SnGe [P21], (001) surface, 15.1 Å film, hydrogen-capped by DFT (r2SCAN) → ionization potential 5.0 eV